Calculated properties

* Ga5PSb4 in R3m, Ge substituting for Ga (site 3 of 5), 20% Ge: LDA (remark: doubtful) average DOS within approximately ±0.4 eV of the Fermi level 0.259 states/eV per atom